Simulation summary

BaSr2Lu2O5Te [I4mm] by BEEF-vdW -> energy of mixing from Sr3Lu2O5Te and Ba3Lu2O5Te in the P4/mmm structure -6.279 meV/atom